Simulation summary

CCSD(T)//ωB97X-D3(BJ) predicts that the reaction PbS$_{2}$(g) + e⁻ → PbS⁻(g) + S(g) (remark: not checked against measurements) has a thermodynamic energy threshold E$_{thr}$ at 0 K of 0.63 eV. PBE0-D3(BJ)//ωB97X-D3(BJ) gives the gas-phase ion-pair formation e⁻ + Mo(NMe2) → Mo⁺ + NMe2⁻ + e⁻ (remark: not checked against measurements) a thermodynamic energy threshold E$_{thr}$ at 0 K of 8.91 eV. B2GP-PLYP-D3(BJ)//ωB97X-D3(BJ) predicts that the reaction ZrHF$_{2}$(g) + e⁻ → ZrHF⁻(g) + F(g) (remark: not checked against measurements; spin-contaminated) has a thermodynamic energy threshold E$_{thr}$ at 0 K of 6.23 eV. PBE0-D3(BJ)//ωB97X-D3(BJ) predicts that the gas-phase ion-pair formation e⁻ + AlCl3(C2H4) → AlCl2(C2H4)⁺ + Cl⁻ + e⁻ (remark: not checked against measurements) has a thermodynamic energy threshold E$_{thr}$ at 0 K of 8.03 eV. PBE0-D3(BJ)//ωB97X-D3(BJ) gives the gas-phase dissociative ionization e⁻ + BF2(NH3) → BF(NH3) + F⁺ + 2 e⁻ (remark: not checked against measurements; a ligand is only loosely held, with no true bond) a thermodynamic energy threshold E$_{thr}$ at 0 K of 23.24 eV. PBE0-D3(BJ)//ωB97X-D3(BJ) predicts that dissociative electron attachment to gas-phase RuFCl yielding Cl⁻ and RuF (remark: not checked against measurements) has a thermodynamic energy threshold E$_{thr}$ at 0 K of 0.79 eV. ωB97M-V//ωB97X-D3(BJ) gives Cl⁻ formation from gaseous WCl$_{6}$ by electron-induced ion-pair dissociation, leaving WCl$_{5}$⁺ (remark: not checked against measurements) a thermodynamic energy threshold E$_{thr}$ at 0 K of 7.10 eV. B2GP-PLYP-D3(BJ)//ωB97X-D3(BJ) gives the gas-phase ion-pair formation e⁻ + PH2(NMe2) → PH2⁻ + NMe2⁺ + e⁻ (remark: not checked against measurements; a ground state's spin is unsure; the ion is taken intact, though it has a lower isomer) a thermodynamic energy threshold E$_{thr}$ at 0 K of 10.46 eV.